Calculated properties

Within r²SCAN+rVV10, PtSbTe4 (space group P2/m) is found to have a bare plasma frequency ω_pl of 3.70 eV, a r.m.s. Fermi speed of 6.19 ×10⁵ m/s, a ρλ of 23.5 ×10⁻¹⁶ Ω m², a ħω_p,min of 3.24 eV, a maximum plasma frequency of 4.03 eV and a ρλ product along the best axis of 19.7 ×10⁻¹⁶ Ω m².
HfPd4Zn3 (space group Pmma) was studied in r²SCAN, where its L* equals 74, its CIE a* equals 8, its b* (CIELAB color) equals 2 and its CIE 1976 a,b chroma equals 8.
K2CdHfS4 (space group P2/m) was studied in r²SCAN, where its splitting of the top two valence bands equals 0.76 eV.
AuBr (space group P42/ncm) was studied in r²SCAN+rVV10 shifted to the HSE06 gap, where its computed absorption edge offset above E_g equals 0.44 eV, its direct absorption edge (α = 10 μm⁻¹) equals 3.47 eV, its coefficient of direct absorption for 589 nm light equals 0.00 per μm and its theoretical maximum power conversion efficiency of a 0.5 μm thick solar cell from direct absorption equals 5.8 %.
MgTa2Rh3 (space group P4/mmm) was studied in r²SCAN, where its average Mg Bader charge equals 1.58 e, its average Ta Bader charge equals 1.25 e and its average Rh Bader charge equals -1.36 e.
Within r²SCAN+rVV10, KBiSn2F8 (space group P2/m) is found to have a convex hull distance ΔE_hull of 71 meV/atom, a cohesive energy E_c of 4.04 eV per atom, a ρ of 5.46 g/cm³ and a heat of formation with spin-orbit effects included of -2.529 eV per atom.
SrCuPS4 (space group I-4) was studied in r²SCAN+rVV10, where its elastic constant C11 equals 64.5 GPa, its elastic constant C12 equals 26.9 GPa, its elastic constant C13 equals 29.6 GPa, its elastic constant C33 equals 34.0 GPa, its elastic constant C44 equals 16.0 GPa and its elastic constant C66 equals 10.9 GPa.
Within r²SCAN, GdMnSi (space group P4/nmm) is found to have a ρλ product along the least favorable axis of 51.7 ×10⁻¹⁶ Ω m² and a current spin polarisation P of 16 %.